Computed values

rVV10 run on tetragonal U₂PN₂ (I4/mmm) finished: mean atomic volume = 16.9 Å3/atom
vdW-DF3-opt1 run on tetragonal Au₅Ag₄Zn(101) (P4/mmm), thickness t = 11.4 Å finished: calculated band gap E_g = 0.00 eV
mBEEF run on rhombohedral CdHg₂Zn₂Te₅(010) (R3m), thickness t = 4.5 Å finished: ionization energy = 5.60 eV
r2SCAN meta-GGA run on YAgS2 (P-421m) finished: ΔE_f = -1.59 eV/atom
SevenNet-l3i5 (machine-learned potential) run on orthorhombic RhNiAl (Fmmm) finished: mean atomic volume = 15.5 Å3/atom
GGA-PBEsol run on A15 Nb₃Sn (Pm-3n), In replacing Sn (In_{Sn}), 1-in-8 replacement finished: energy of substitution = 0.90 eV
N12 run on tetragonal Mg₂CdZn₂S₅ (I-4m2) finished: electron effective mass m* = 0.23 mₑ
OFR2 run on Ge3Pb5 (Fmm2) finished: calculated band gap E_g = 0.00 eV
HSE06 hybrid DFT run on triclinic BaBiSe₃ (P-1), Te replacing Se (Te_{Se}) (5-fold site), 1-in-18 replacement finished: energy of substitution = 0.50 eV
optPBE-vdW run on tetragonal TaMo₃ (P4/mmm), neutral Mo monovacancy (V_{Mo}) (site 4 of 4), 32-atom host supercell finished: N(E) within ~0.4 eV of E_F = 0.651 states/eV per atom
r2SCAN meta-GGA run on tetragonal MnFe₂PtNi₁₂ (I4/mmm), neutral Pt-on-Fe antisite defect (Pt_{Fe}), 32-atom supercell, elemental reference states finished: E_form = 0.29 eV
HSEsol run on orthorhombic Zn₂SSe (Pmn2₁) finished: mean atomic volume = 20.7 Å3/atom
r2SCAN meta-GGA run on Cd8S5SeTe2 (Pmm2) finished: unit-cell parameter a = 4.320 Å, length of lattice vector b = 8.643 Å, c = 12.02 Å
r2SCAN+rVV10 run on monoclinic Sc₆SnSe₅ (C2/m), Al replacing Sc (Al_{Sc}) (site 1 of 2), 1-in-24 replacement (remark: doubtful: it includes the strain energy of another functional's geometry) finished: energy of substitution = 2.73 eV
r2SCAN+rVV10 run on rhombohedral CoPt(11-20) (R3m), thickness t = 6.7 Å (remark: doubtful: it includes the strain energy of another functional's geometry) finished: surface formation energy = 2.40 J m-2
HSE12 run on monoclinic Au₅Zn₂(001) (C2/c), thickness t = 3.7 Å finished: work function = 4.42 eV
DFT-LDA run on orthorhombic Mg₂SSe(010) (Pmmn), thickness t = 16.0 Å finished: calculated E_g^dir = 2.155 eV
r2SCAN meta-GGA run on monoclinic CdC₂N₂S₂ (C2/c) finished: ΔE_f = 0.02 eV/atom; vs measured: CdC2N2S2 (phase not stated): formation enthalpy = 12.43 kcal/mol (298 K)
DFT-LDA run on Ta2CN (P3m1), (11-20) surface, 6.5 Å film finished: work function = 4.08 eV
r2SCAN+D3(BJ) run on monoclinic Zr₇C₃N₄ (Cm), neutral C monovacancy (V_{C}) (site 2 of 3), 42-atom host supercell finished: N(E) within ~0.4 eV of E_F = 0.258 states/eV per atom
MGGAC run on monoclinic Zr₅N₅O₂ (C2/m), neutral N monovacancy (V_{N}) (5-fold site), 36-atom host supercell (remark: doubtful: the average over energy may be far from the value at the Fermi level itself, and can even change the other way) finished: N(E) within ~0.4 eV of E_F = 0.123 states/eV per atom
DFT-LDA run on chalcopyrite CuBSe2 (I-42d), (110) surface, 7.4 Å film finished: ionization energy = 5.33 eV
r2SCAN meta-GGA run on Tl2ZrF6 (P-3m1) finished: mean atomic volume = 17.2 Å3/atom
r2SCAN+SOC run on Hf4Ru5Sn (P4/mmm), (110) surface, 9.1 Å film finished: work function = 4.43 eV